With r2SCAN+rVV10 shifted to the HSE06 gap, we obtain for C₆H₆N₂O in #14 a refractive index extrapolated to infinite wavelength of 1.78, an ε∞ of 3.16, a refractive index at a wavelength of 589 nm of 1.82, a birefringence in the long-wavelength limit of 0.380, a double refraction for 589 nm light of 0.417 and an Abbe value of 26.
Calculations on C4H4N2 in Pna21 with r2SCAN+rVV10 shifted to the HSE06 gap yield a refractive index extrapolated to infinite wavelength of 1.71, an ε∞ of 2.94, a refractive index at a wavelength of 589 nm of 1.74, a birefringence in the long-wavelength limit of 0.289, a double refraction for 589 nm light of 0.312 and an Abbe value of 33.
With r2SCAN shifted to the HSE06 gap, we obtain for La6OsO12 in R-3 a refractive index extrapolated to infinite wavelength of 2.15, an ε∞ of 4.63, a refractive index at a wavelength of 589 nm of 2.18, a birefringence in the long-wavelength limit of 0.134, a double refraction for 589 nm light of 0.134 and an energy at which direct absorption first reaches 1 per micrometre of 1.55 eV.
With r2SCAN+rVV10 shifted to the HSE06 gap, we obtain for C₁₆H₂₈N₆O₁₈P₄Zn₂ in #2 a refractive index extrapolated to infinite wavelength of 1.63, an ε∞ of 2.66, a refractive index at a wavelength of 589 nm of 1.65, a birefringence in the long-wavelength limit of 0.094, a double refraction for 589 nm light of 0.100 and an Abbe value of 57.
With r2SCAN+rVV10 shifted to the HSE06 gap, we obtain for RbTl4Cl5 in Immm a refractive index extrapolated to infinite wavelength of 1.98, an ε∞ of 3.91, a refractive index at a wavelength of 589 nm of 2.05, a birefringence in the long-wavelength limit of 0.013, a double refraction for 589 nm light of 0.018 and an Abbe value of 17.
Calculations on Na2Al2ZrS6 in C2/m with r2SCAN shifted to the HSE06 gap yield a refractive index extrapolated to infinite wavelength of 2.36, an ε∞ of 5.58, a refractive index at a wavelength of 589 nm of 2.52, a birefringence in the long-wavelength limit of 0.228, a double refraction for 589 nm light of 0.318 and an energy at which direct absorption first reaches 1 per micrometre of 2.79 eV.
Calculations on Br₉C₂Pr₅ in #14 with r2SCAN+rVV10 shifted to the HSE06 gap yield a refractive index extrapolated to infinite wavelength of 2.28, an ε∞ of 5.21, a refractive index at a wavelength of 589 nm of 2.66, a birefringence in the long-wavelength limit of 0.185, a double refraction for 589 nm light of 0.478 and an energy at which direct absorption first reaches 1 per micrometre of 2.16 eV.
With r2SCAN shifted to the HSE06 gap, we obtain for SrB2Se4 in P21/c a refractive index extrapolated to infinite wavelength of 2.36, an ε∞ of 5.59, a refractive index at a wavelength of 589 nm of 2.47, a birefringence in the long-wavelength limit of 0.071, a double refraction for 589 nm light of 0.085 and an Abbe value of 17.
With r2SCAN+rVV10 shifted to the HSE06 gap, we obtain for AcCl₈Na₂Np in #10 a refractive index extrapolated to infinite wavelength of 1.73, an ε∞ of 3.00, a refractive index at a wavelength of 589 nm of 1.76, a birefringence in the long-wavelength limit of 0.016, a double refraction for 589 nm light of 0.019 and an Abbe value of 46.
Calculations on I₄KNaRb₂ in #10 with r2SCAN+rVV10 shifted to the HSE06 gap yield a refractive index extrapolated to infinite wavelength of 1.74, an ε∞ of 3.03, a refractive index at a wavelength of 589 nm of 1.78, a birefringence in the long-wavelength limit of 0.004, a double refraction for 589 nm light of 0.004 and an Abbe value of 26.
With r2SCAN shifted to the HSE06 gap, we obtain for Al₃B₄O₁₂Pu in #5 a refractive index extrapolated to infinite wavelength of 1.72, an ε∞ of 2.94, a refractive index at a wavelength of 589 nm of 1.73, a birefringence in the long-wavelength limit of 0.058, a double refraction for 589 nm light of 0.060 and an Abbe value of 74.
With r2SCAN shifted to the HSE06 gap, we obtain for Pa₂S₅ in #15 a refractive index extrapolated to infinite wavelength of 3.52, an ε∞ of 12.4, a refractive index at a wavelength of 589 nm of 4.52, a birefringence in the long-wavelength limit of 0.270, a double refraction for 589 nm light of 0.546 and an energy at which direct absorption first reaches 1 per micrometre of 1.16 eV.
With r2SCAN+rVV10 shifted to the HSE06 gap, we obtain for Al₂Ba₃Bi₄ in #15 a refractive index extrapolated to infinite wavelength of 3.48, an ε∞ of 12.1, a refractive index at a wavelength of 589 nm of 4.26, a birefringence in the long-wavelength limit of 0.176, a double refraction for 589 nm light of 0.212 and an energy at which direct absorption first reaches 1 per micrometre of 1.22 eV.
Calculations on InAsS3 in Pnma with r2SCAN+rVV10 shifted to the HSE06 gap yield a refractive index extrapolated to infinite wavelength of 2.85, an ε∞ of 8.10, a refractive index at a wavelength of 589 nm of 3.37, a birefringence in the long-wavelength limit of 0.226, a double refraction for 589 nm light of 0.315 and an energy at which direct absorption first reaches 1 per micrometre of 1.89 eV.
Calculations on GaMnO₅Sr₂ in #69 with r2SCAN+U shifted to the HSE06 gap yield a refractive index extrapolated to infinite wavelength of 1.94, an ε∞ of 3.77, a refractive index at a wavelength of 589 nm of 1.99, a birefringence in the long-wavelength limit of 0.076, a double refraction for 589 nm light of 0.101 and an Abbe value of 22.
Calculations on Ag₂Se₂SnTe in #36 with r2SCAN+rVV10 shifted to the HSE06 gap yield a refractive index extrapolated to infinite wavelength of 3.11, an ε∞ of 9.66, a refractive index at a wavelength of 589 nm of 3.05, a birefringence in the long-wavelength limit of 0.097, a double refraction for 589 nm light of 0.406 and an energy at which direct absorption first reaches 1 per micrometre of 0.77 eV.
With r2SCAN+U shifted to the HSE06 gap, we obtain for Cr4OF11 in P1 a refractive index extrapolated to infinite wavelength of 1.76, an ε∞ of 3.11, a refractive index at a wavelength of 589 nm of 1.85, a birefringence in the long-wavelength limit of 0.322, a double refraction for 589 nm light of 0.468 and an energy at which direct absorption first reaches 1 per micrometre of 2.74 eV.
Calculations on C₁₁H₁₁ClN₂O₄ in #4 with r2SCAN+rVV10 shifted to the HSE06 gap yield a refractive index extrapolated to infinite wavelength of 1.72, an ε∞ of 2.94, a refractive index at a wavelength of 589 nm of 1.75, a birefringence in the long-wavelength limit of 0.188, a double refraction for 589 nm light of 0.207 and an Abbe value of 33.
Calculations on RbCdAuSe2 in Cmme with r2SCAN+rVV10 shifted to the HSE06 gap yield a refractive index extrapolated to infinite wavelength of 2.38, an ε∞ of 5.67, a refractive index at a wavelength of 589 nm of 2.54, a birefringence in the long-wavelength limit of 0.071, a double refraction for 589 nm light of 0.085 and an Abbe value of 11.
With r2SCAN+rVV10 shifted to the HSE06 gap, we obtain for C₉H₁₀O₄ in #4 a refractive index extrapolated to infinite wavelength of 1.68, an ε∞ of 2.83, a refractive index at a wavelength of 589 nm of 1.72, a birefringence in the long-wavelength limit of 0.127, a double refraction for 589 nm light of 0.144 and an Abbe value of 28.
Calculations on LiMgPo₂Rb in #119 with r2SCAN shifted to the HSE06 gap+SOC yield a refractive index extrapolated to infinite wavelength of 2.46, an ε∞ of 6.04, a refractive index at a wavelength of 589 nm of 2.74, a birefringence in the long-wavelength limit of 0.021, a double refraction for 589 nm light of 0.010 and an energy at which direct absorption first reaches 1 per micrometre of 1.55 eV.
Calculations on CuO₂Rb₃ in #14 with r2SCAN shifted to the HSE06 gap yield a refractive index extrapolated to infinite wavelength of 1.77, an ε∞ of 3.13, a refractive index at a wavelength of 589 nm of 1.82, a birefringence in the long-wavelength limit of 0.020, a double refraction for 589 nm light of 0.024 and an Abbe value of 19.
Calculations on NpO₈PbTe₂ in #12 with r2SCAN+rVV10 shifted to the HSE06 gap yield a refractive index extrapolated to infinite wavelength of 2.09, an ε∞ of 4.38, a refractive index at a wavelength of 589 nm of 2.15, a birefringence in the long-wavelength limit of 0.153, a double refraction for 589 nm light of 0.152 and an Abbe value of 24.
With r2SCAN+U shifted to the HSE06 gap, we obtain for BaO₁₆Ti₈ in #2 a refractive index extrapolated to infinite wavelength of 2.37, an ε∞ of 5.62, a refractive index at a wavelength of 589 nm of 1.88, a birefringence in the long-wavelength limit of 0.416, a double refraction for 589 nm light of 0.357 and an energy at which direct absorption first reaches 1 per micrometre of 1.29 eV.